Calculated properties

Task: estimate the hybrid DFT (HSE06) result for silicon replacing arsenic adjacent to silicon replacing arsenic in GaAs (charge -1, spin 1/2, about C2v symmetry, nucleus: As with 4 Ga at 2.44 to 2.48 Å, 4.01 Å from the atom with the most spin, mean of 4 alike) (remark: probably depends on the cell's size; the isotropic part lacks core polarization; in a test radical the isotropic part was over 25% off the all-electron value).
Answer: smallest-magnitude principal value of the ⁷⁵As hyperfine tensor -2.83 MHz, ⁷⁵As A-tensor principal value (second largest in magnitude) -3.02 MHz and ⁷⁵As hyperfine principal component Azz (largest in magnitude) 16.4 MHz